First-principles data

compound & space group & case & functional & result \\
\hline
PtTlF$_{3}$ & Pm$\bar{3}$m & - & PBEsol & average DOS within approximately ±0.2 eV of the Fermi level 0.254 states/eV per atom; isotropic shear modulus μ (Hill approximation) 11.23 GPa; polycrystalline Young's modulus (Hill) 32.36 GPa; c$_{11}$ 135.9 GPa; c$_{12}$ 68.62 GPa; c$_{44}$ 4.21 GPa \\
V2CrSi6 & C222 & +3% biaxial strain in the (100) plane & revTPSS & average DOS within approximately ±0.2 eV of the Fermi level 0.631 states/eV per atom \\
NiIrTi$_{6}$ & Pm$\bar{3}$ & - & v2-sregTM & average DOS within approximately ±0.2 eV of the Fermi level 1.321 states/eV per atom \\
TiCu2Al & Fm-3m & - & HISS & average DOS within approximately ±0.2 eV of the Fermi level 0.318 states/eV per atom; ⟨v$_{F}$⟩ 6.746 10⁵ m/s; isotropic shear modulus μ (Hill approximation) 69.80 GPa; polycrystalline Young's modulus (Hill) 180.8 GPa; c$_{11}$ 193.0 GPa; c$_{12}$ 123.8 GPa \\
Ti$_{6}$Si$_{2}$BC & C2/m & - & TM & average DOS within approximately ±0.2 eV of the Fermi level 0.649 states/eV per atom \\
Pt$_{2}$Ta$_{3}$ & I4/mmm & - & PBEsol & average DOS within approximately ±0.2 eV of the Fermi level 0.691 states/eV per atom \\
Ag4NiIn3 & P2/m & +1% biaxial strain in the (100) plane & PBEsol & average DOS within approximately ±0.2 eV of the Fermi level 0.328 states/eV per atom; total energy per atom referenced to zero strain 1.319 meV per atom; mean in-plane stress σ$_{∥}$ (positive = tensile) 1.163 GPa \\
Al$_{2}$Co$_{3}$Fe & P4/mmm & - & r2SCAN & average DOS within approximately ±0.2 eV of the Fermi level 0.275 states/eV per atom; largest atomic spin magnetic moment 3.124 Bohr magnetons \\
Cu$_{5}$Ir$_{3}$ & P4mm & - & PBEsol & average DOS within approximately ±0.2 eV of the Fermi level 0.975 states/eV per atom \\
AlCu$_{2}$Eu & R$\bar{3}$m & - & optB88-vdW+U+SOC & average DOS within approximately ±0.2 eV of the Fermi level 0.513 states/eV per atom; largest atomic spin magnetic moment 6.709 Bohr magnetons; maximum absolute local orbital moment 0.033 Bohr magnetons \\
Ga2B2As3Sb & P3m1 & +2% biaxial strain in the (10-10) plane & PBEsol & average DOS within approximately ±0.2 eV of the Fermi level 0.229 states/eV per atom; total energy per atom referenced to zero strain 6.959 meV per atom; mean in-plane stress σ$_{∥}$ (positive = tensile) 2.919 GPa \\
epsilon1-Cu3Ge & Pmmn & +2% uniaxial strain along [100] & r2SCAN & average DOS within approximately ±0.2 eV of the Fermi level 0.259 states/eV per atom; total energy per atom referenced to zero strain 2.302 meV per atom; axial stress under uniaxial loading (tensile positive) 2.814 GPa \\
VNiLa$_{2}$O$_{6}$ & R$\bar{3}$ & pressurized to 4.5 GPa & PBEsol & average DOS within approximately ±0.2 eV of the Fermi level 0.487 states/eV per atom; spin polarization P close to the Fermi level -99.91 %; largest atomic spin magnetic moment 1.385 Bohr magnetons \\
Ni3Sn-type InNi$_{3}$ & - & pressurized to 12 GPa & r2SCAN+rVV10 & average DOS within approximately ±0.2 eV of the Fermi level 0.814 states/eV per atom; spin polarization P close to the Fermi level -63.40 %; largest atomic spin magnetic moment 0.309 Bohr magnetons \\
Ga$_{5}$AlCu$_{2}$La$_{2}$ & Amm2 & uniaxial [001] strain of +2.4%, laterally clamped & r2SCAN+D3(BJ)-ATM & average DOS within approximately ±0.2 eV of the Fermi level 0.320 states/eV per atom; total energy per atom referenced to zero strain 4.957 meV per atom; axial stress under uniaxial loading (tensile positive) 3.268 GPa \\
Al$_{2}$Pd$_{5}$Mg & I4/mmm & - & PBEsol & average DOS within approximately ±0.2 eV of the Fermi level 0.334 states/eV per atom; isotropic shear modulus μ (Hill approximation) 59.12 GPa; polycrystalline Young's modulus (Hill) 157.3 GPa; c$_{11}$ 221.8 GPa; c$_{12}$ 108.7 GPa; c$_{13}$ 134.7 GPa \\